{"compound": "reaction NO* → N* + O* on Al/Cu-terminated η2-CuAl(001) (axes b < c < a)", "method": "RPBE//rev-vdW-DF2", "activation barrier from the adsorbed reactant [eV]": 0.19}
{"compound": "interstitial H near the HfO₂/GaAs(110) interface", "system": "0.2 Å into the GaAs from interface 2, the lower (110) face of GaAs against HfO2, bonded to 1 O at charge +1, bonded to 2 Hf at charge -1", "method": "DFT-HSE06", "remark": "one site in one model; this method missed its lab check", "isotropic As-75 hyperfine coupling of the atom with the most spin (charge state 0) [MHz]": 589.9}